DFT results

gaseous SnCl3(SMe)⁺, doublet, cation of: trichloro(methanethiolato)tin by ωB97X-D3(BJ) -> maximum Cl–Sn–S valence angle 104 deg